rev-vdW-DF2 gives the bond-breaking step CH₃CH₂I* → C₂H₅* + iodine adatom on molybdenum (110) with a preadsorbed PF₃ density of 3.6 nm⁻² (simulation cell of 1.12 nm² in the surface plane) (remark: this method missed its lab check on clean surfaces' barriers; any barrier to entering the layer is left out; further bonds break past the saddle) an energy of the transition state relative to the gas-phase reactant of -1.60 eV.
optB88-vdW//rev-vdW-DF2 predicts that the reaction Ru(hfac)2(CO)2* → Ru(CF3C(O)CC(CF3)O)(hfac)(CO)2* + H* on Ru(0001) precovered with 3.8 NH per nm² (1.59 nm² cell, hfac: hexafluoroacetylacetonate) (remark: the same calculation in rev-vdW-DF2 missed its lab check on clean surfaces' barriers; any barrier to entering the layer is left out) has an energy of the transition state relative to the gas-phase reactant of -2.00 eV.
rev-vdW-DF2 gives the elementary step CH₃CH₂I* ⟶ CH₂CH₂I* + H* on an Ir(111) surface precovered with hexafluoroacetylacetonate at 1.9 nm⁻² (1.61 nm² cell, hfac: hexafluoroacetylacetonate) (remark: this method missed its lab check on clean surfaces' barriers; any barrier to entering the layer is left out) an energy of the transition state relative to the gas-phase reactant of -0.47 eV.
r²SCAN+rVV10//rev-vdW-DF2 gives the decomposition of adsorbed Rh(acac)3 to adsorbed Rh(acac)2 and adsorbed acetylacetonate on the rhodium (211) surface precovered with 11.2 boron atoms per square nanometer (1.78 nm² cell, acac: acetylacetonate) (remark: the same calculation in rev-vdW-DF2 missed its lab check on clean surfaces' barriers; the energy of spin polarization is rev-vdW-DF2's; DFT didn't follow the whole path; the slab's lower magnetic state isn't used) an energy of the transition state relative to the gas-phase reactant of -1.83 eV.
RPBE//rev-vdW-DF2 predicts that the reaction SiCl₄* → SiCl₃* + Cl* on Si-terminated tetragonal WSi₂(112) precovered with 4.0 N(CH₃)₂ per nm² (simulation cell of 1.24 nm² in the surface plane) (remark: the barrier may be too low, as DFT didn't follow the whole path) has an energy of the transition state relative to the gas-phase reactant of 1.34 eV.
r²SCAN+rVV10//rev-vdW-DF2 predicts that H₂* → 2 H* on Si-terminated TaSi₂(101̄2) with 9.2 Cl atoms per nm² preadsorbed (simulation cell of 1.53 nm² in the surface plane) (remark: the same calculation in rev-vdW-DF2 missed its lab check on clean surfaces' barriers; the layer has a lower arrangement that the search missed; the surface itself rearranges; counts from the reactant's rearranged layer; the top may be too high, as its layer is in a higher form than the reactant's; may include a further rebuilding of the surface; the layer is metastable; getting through the layer probably has a higher barrier) has an energy of the transition state relative to the gas-phase reactant of 0.27 eV.
RPBE//rev-vdW-DF2 gives H loss from cyclo[CH₂CH₂CH₂CH₂CH₂CH₂]* to the surface, giving cyclo[CH₂CH₂CH₂CH₂CH₂CH]* + H*, on Al/Ru-terminated RuAl(110) an energy of the transition state relative to the gas-phase reactant of 1.14 eV.
rev-vdW-DF2 gives the reaction SiBr2* → SiBr* + Br* on Si-terminated NbSi2(10-12) precovered with 15.6 Si per nm² (1.53 nm² cell) (remark: this method missed its lab check on clean surfaces' barriers; the layer has a lower arrangement that the search missed; the surface itself rearranges; the layer is metastable) an energy of the transition state relative to the gas-phase reactant of -2.18 eV and an energy of the transition state less that on the clean surface, both relative to the gas of -0.13 eV.
rev-vdW-DF2 predicts that the reaction Ni(iPr-dad)2* → Ni(CH3CH(CH3)NCHCHNC(CH3)CH3)(iPr-dad)* + H* on Ni/Si-terminated NiSi(111) precovered with 2.6 H per nm² (1.54 nm² cell, iPr-dad: 1,4-diisopropyl-1,4-diazabutadiene) (remark: this method missed its lab check on clean surfaces' barriers; any barrier to entering the layer is left out) has an energy of the transition state relative to the gas-phase reactant of -0.87 eV.